PET-OMat-S (machine-learned potential) predicts that SbRh3 [Pm-3m] (remark: without LO-TO splitting) has a highest zone-center phonon of 216 cm-1.
r2SCAN gives MnFeAl2 [P4/mmm] (-1% biaxial strain in the (100) plane) (remark: without LO-TO splitting) a highest zone-center phonon of 334 cm-1.